cubic LaSn3 (110) on a hexagonal VP (10-10) substrate was studied in r²SCAN+rVV10, where its work of separation equals 1.57 J/m², its shortest distance across equals 2.69 Å and its contact potential equals -0.80 eV.
rhombohedral Bi (0001) on a rhombohedral BaTiO3 (11-20) substrate was studied in r²SCAN+rVV10 (remark: this method failed a lab check: work of separation), where its work of separation equals 0.35 J/m².